Calculated properties

According to PBEsol, the (10-11) surface of hcp Cu [P63/mmc] (3.9 Å film) has an electronic density of states near the Fermi level (within about 0.2 eV) of 0.346 states/eV per atom. According to PET-MAD-S 1.6 (machine-learned potential), a (10-10) slab of hexagonal Pd2As (17.3 Å thick) has a surface energy σ of 1.0 J/m2.